Computed values

reaction Ru(tmm)(CO)3* → Ru(CH2C(CH)CH2)(CO)3* + H* on Ru(10-15) precovered with 8.9 CO per nm², 1.69 nm² cell, tmm: trimethylenemethane / optB88-vdW//rev-vdW-DF2 (remark: the same calculation in rev-vdW-DF2 missed its lab check on clean surfaces' barriers) / ETS − E(gas-phase reactant) -1.36 eV / ETS(covered) − ETS(clean), both relative to the gas phase 2.39 eV
CH3OH* dissociation to CH3O* and H* on Rh(111) with 1.9 preadsorbed methylcyclopentadienyl groups per nm², 1.57 nm² of surface per periodic cell / optB88-vdW//rev-vdW-DF2 (remark: the same calculation in rev-vdW-DF2 missed its lab check on clean surfaces' barriers; any barrier to entering the layer is left out) / ETS − E(gas-phase reactant) 0.06 eV
the reaction Mo(PhMe)2* → Mo(PhMe)* + PhMe* on Mo(110) precovered with 1.1 PhMe per nm², 1.75 nm² cell / r2SCAN+rVV10//rev-vdW-DF2 (remark: the same calculation in rev-vdW-DF2 missed its lab check on clean surfaces' barriers; the barrier may be far too high, as the path may not begin at the reactant's lowest pose; the path may rise further; any barrier to entering the layer is left out; only an estimate, as no saddle converged) / ETS − E(gas-phase reactant) -0.80 eV